Computed values

Sr3YZn4 (P4/mmm), neutral vacancy on the Zn sublattice (5-fold site), 32-atom cell, from the pure elements by AM05 (remark: doubtful: it includes the strain energy of another functional's geometry) => defect formation energy 1.13 eV
Cd8STe7 (Amm2), neutral vacancy on the Te sublattice (site 1 of 4), 32-atom cell, from the pure elements by hybrid DFT (HSE06) (remark: doubtful: it includes the strain energy of another functional's geometry) => defect formation energy 2.72 eV
KSb2Se4 (P-1), neutral Se-on-Sb antisite (5-fold site), 28-atom cell, from the pure elements by hybrid DFT (HSE06) (remark: doubtful: it includes the strain energy of another functional's geometry) => defect formation energy 1.81 eV
V2MoMn (P4/mmm), neutral vacancy on the Mo sublattice, 32-atom cell, from the pure elements by DFT (r2SCAN) => defect formation energy 2.99 eV
Sr2CuSi (R3m), neutral H in an interstitial position, 28-atom cell, from the pure elements by r2SCAN+SOC => defect formation energy -0.49 eV
LaGeI (P-3m1), neutral vacancy on the Ge sublattice, 24-atom cell, from the pure elements by MACE-MPA-0 (machine-learned potential) (remark: doubtful: it includes the strain energy of another functional's geometry) => defect formation energy 0.32 eV
SrTa2O6 (strontium metatantalate) (P4/mmm), neutral vacancy on the Sr sublattice, 36-atom cell, from the pure elements by MACE-MPA-0 (machine-learned potential) => defect formation energy 7.82 eV
In5Al3PSb7 (Pm), neutral Sb vacancy (site 2 of 7), 32-atom cell, from the pure elements by r2SCAN+SOC (remark: doubtful: it includes the strain energy of another functional's geometry) => defect formation energy 2.76 eV
NbMo3S7Se (Cm), neutral Mo vacancy (next to 6 S), 24-atom cell, from the pure elements by HSE06+D3(BJ) (remark: doubtful: it includes the strain energy of another functional's geometry) => defect formation energy 5.47 eV
Cd2SSe (Pmm2), neutral vacancy on the Cd sublattice (next to 4 Se), 24-atom cell, from the pure elements by PET-OMat-S (machine-learned potential) => defect formation energy 3.30 eV
InGa3As2Sb2 (Cmm2), neutral In-on-Ga antisite (site 2 of 2), 32-atom cell, from the pure elements by DFT (LDA) (remark: doubtful: it includes the strain energy of another functional's geometry) => defect formation energy 0.05 eV
Ti2TaNbC4 (Pmmm), neutral vacancy on the Ti sublattice, 32-atom cell, from the pure elements by PET-OMAD-S (machine-learned potential) => defect formation energy 6.64 eV
MgV2HfO6 (R3), neutral vacancy on the O sublattice (site 1 of 2), 40-atom cell, from the pure elements by DFT (r2SCAN) => defect formation energy 6.41 eV
VCoPt14 (P4/mmm), neutral Co-on-Pt antisite (site 3 of 5), 32-atom cell, from the pure elements by MACE-MPA-0 (machine-learned potential) => defect formation energy 0.12 eV
Sn2Pt3SSe9 (P3m1), neutral vacancy on the Se sublattice (site 3 of 9), 45-atom cell, from the pure elements by rVV10 => defect formation energy 1.90 eV
PbCd3Se3Te (Pmm2), neutral Pb-on-Cd antisite (next to 2 Se and 2 Te), 32-atom cell, from the pure elements by DFT (r2SCAN) => defect formation energy 0.93 eV
RbNaZnS2 (C2/c), neutral vacancy on the S sublattice, 30-atom cell, from the pure elements by hybrid DFT (HSE06) (remark: doubtful: it includes the strain energy of another functional's geometry) => defect formation energy 3.71 eV
Sr3HfNb2O9 (P4/mmm), neutral vacancy on the Sr sublattice (site 1 of 2), 30-atom cell, from the pure elements by DFT-PBEsol => defect formation energy 2.46 eV
Sc2Se3 (scandium sesquiselenide) (R-3), neutral vacancy on the Sc sublattice (site 2 of 3), 40-atom cell, Sc-rich by DFT (r2SCAN) => defect formation energy 7.98 eV
TaPd6Al (P4/mmm), neutral Ta-on-Al antisite, 32-atom cell, from the pure elements by DFT (LDA) (remark: doubtful: it includes the strain energy of another functional's geometry) => defect formation energy 1.59 eV
Sc7P3 (P6_3mc), neutral vacancy on the P sublattice, 40-atom cell, Sc-rich by r2SCAN+rVV10 => defect formation energy 0.75 eV
CaPt4P2 (P4_2/mnm), neutral Ca-on-Pt antisite, 28-atom cell, from the pure elements by hybrid DFT (HSE06) (remark: doubtful: it includes the strain energy of another functional's geometry) => defect formation energy -0.78 eV
Fe3Al (Fm-3m), neutral Al-on-Fe antisite (next to 8 Fe), 32-atom cell, Al-rich by r2SCAN+rVV10 (remark: doubtful: it includes the strain energy of another functional's geometry) => defect formation energy -0.04 eV
Y2Pt3CuGe4 (P-4m2), neutral Ge vacancy (site 1 of 3), 30-atom cell, from the pure elements by hybrid DFT (HSE06) (remark: doubtful: it includes the strain energy of another functional's geometry) => defect formation energy 1.04 eV
MgPt6Pd (Fm-3m), neutral vacancy on the Pt sublattice, 32-atom cell, from the pure elements by DFT (r2SCAN) (remark: doubtful) => defect formation energy 1.56 eV
La2Ir3PdAl4 (P-4m2), neutral Pd-on-La antisite, 40-atom cell, from the pure elements by hybrid DFT (HSE06) (remark: doubtful: it includes the strain energy of another functional's geometry) => defect formation energy 2.35 eV
TiNbC (R3m), neutral vacancy on the Ti sublattice (site 2 of 2), 24-atom cell, from the pure elements by DFT-PBEsol => defect formation energy 4.72 eV
In7AlP6As2 (R3m), neutral Al-on-In antisite (site 7 of 7), 48-atom cell, from the pure elements by PET-OMat-S (machine-learned potential) => defect formation energy -0.69 eV
Pb7SeTe6 (I4/mmm), neutral Te-on-Pb antisite (site 2 of 4), 28-atom cell, from the pure elements by DFT-PBEsol (remark: doubtful) => defect formation energy 1.26 eV
Fe13Co3 (P4/mmm), neutral vacancy on the Co sublattice (site 1 of 3), 32-atom cell, Co-rich by DFT (r2SCAN) => defect formation energy 2.92 eV
O2I (P2_1/c), neutral vacancy on the O sublattice (site 3 of 4), 24-atom cell, O-rich by PBEsol+D3(BJ) (remark: doubtful: it includes the strain energy of another functional's geometry) => defect formation energy 1.02 eV
Ba2AgZn4Ge3 (P-4m2), neutral vacancy on the Ag sublattice, 40-atom cell, from the pure elements by rev-vdW-DF2 (remark: doubtful: it includes the strain energy of another functional's geometry) => defect formation energy 0.17 eV